InGaZnO$_4$ quenched into the amorphous state at 270 K ps⁻¹, In atom (bonded to 6 O; 3.16 Å from the defect) at an O vacancy holding two H (charge 0; as two H on metals; the missing O was bonded to 1 In, 1 Ga and 2 Zn; nearest metals Ga at 1.9 Å, Zn at 2.1 Å, Zn at 3.1 Å, In at 3.3 Å and In at 3.4 Å)
functional: HSE06 on r2SCAN geometries
remark: such values missed their lab check, which had only other elements; a learned potential made the glass; includes a lasting rearrangement of the glass
¹¹⁵In quadrupole coupling C_Q (eQV_zz/h): -173 MHz